| compound | space group | system | functional | remark | electron work function [eV] | measured |
|---|---|---|---|---|---|---|
| TaNi4Al5 | P4/mmm | (110) surface, 6.0 Å film | PBEsol | - | 4.66 | - |
| magnesium copper arsenide (MgCuAs) | No. 186 | (10-10)-oriented surface, 17.7 Å film | r²SCAN+rVV10 | doubtful | 4.58 | - |
| Sc5Co2In4 intermetallic | No. 55 | (100)-oriented surface, 7.5 Å film | r²SCAN+rVV10 | - | 3.77 | - |
| yttrium hafnium phosphide (YHfP2) | No. 166 | (11-20)-oriented surface, 3.8 Å film | r2SCAN | - | 3.31 | - |
| La6SbTe3S2 | No. 12 | (010)-oriented surface, 19.6 Å film | WC | - | 2.30 | - |
| Zr2Ni2Au intermetallic | No. 127 | (100)-oriented surface, 10.4 Å film | PBEsol | - | 3.68 | - |
| Co3PdNi3 intermetallic | No. 107 | (100)-oriented surface, 5.0 Å film | WC | - | 4.68 | - |
| Hf3Pd2NiGaAl2 | - | (010) thin film, about 12 Å thick ({10-10} on the underlying hexagonal axes), with Pt for the outermost Pd | PBEsol | - | 4.24 | - |
| Fe2PdNi6 | - | (001) film, about 7 Å thick (on the ordered crystal's own axes), with Pt for the outermost Ni | SOGGA | - | 4.86 | - |
| Ca2Ni2Ge | - | (100) film, about 9 Å thick (on the ordered crystal's own axes) | r2SCAN | - | 2.90 | - |
| B3N2P | No. 119 | (100)-oriented surface, 4.2 Å film | TASK | - | 4.81 | - |
| Ag3In intermetallic | No. 59 | (100)-oriented surface, 4.7 Å film | PBEsol | - | 4.29 | - |
| AgSbSe | No. 62 | (010)-oriented surface, 10.7 Å film | LDA | - | 4.96 | - |
| manganese zinc carbide (Mn2ZnC) | No. 194 | (10-10)-oriented surface, 7.3 Å film | HSE06 | - | 3.61 | - |
| ScHf3Pt2 intermetallic | - | (110) thin film, about 8 Å thick (on the ordered crystal's own axes), with Y for the outermost Sc | r2SCAN | - | 3.10 | - |
| CaPd4In2 intermetallic | - | (100) thin film, about 12 Å thick (on the ordered crystal's own axes), with Ba for the outermost Ca | LDA | - | 3.58 | - |
| AuSnBi2 intermetallic | No. 59 | (100)-oriented surface, 3.9 Å film | r²SCAN+SOC | doubtful | 4.23 | - |
| magnesium aluminum boride (MgAl2B6) | - | (10-10) thin film, about 14 Å thick ({11-20} on the underlying hexagonal axes), with Sn for the outermost Al | HSE06 | - | 3.87 | - |
| Sc5Al3 intermetallic | No. 139 | (100)-oriented surface, 4.3 Å film | r²SCAN+rVV10 | - | 3.23 | - |
| Zr6MoRh intermetallic | No. 139 | (100)-oriented surface, 9.3 Å film | PBEsol | - | 4.04 | - |
| YGeS | No. 139 | (100)-oriented surface, 3.7 Å film | PBEsol | - | 4.53 | - |
| Ag3Al intermetallic | - | (11-20) thin film, about 9 Å thick | HSE12s | doubtful | 4.20 | - |
| rutile vanadium(IV) oxide | No. 136 | (110)-oriented surface, 6.4 Å film | PBEsol | - | 5.25 | VO2 (P21/c): work function 4.81 eV |
| ordered Mg0.5Cd0.5Te | No. 12 | (010)-oriented surface, 6.3 Å film | r²SCAN+D4+SOC | - | 4.73 | - |